Computed values

| Formula | System | Functional | Remark | Oxygen-17 quadrupolar coupling C_Q [MHz] |
|---|---|---|---|---|
| amorphous InGaZnO₄ cooled from the melt at 270 K/ps | O atom (bonded to 2 In and 1 Ga at 1.92 to 2.21 Å), melt-quench model no. 4, without defects | r2SCAN with semicore states | such values missed their lab check; a learned potential made the glass; the sign means little, as η is near 1 | 5.03 |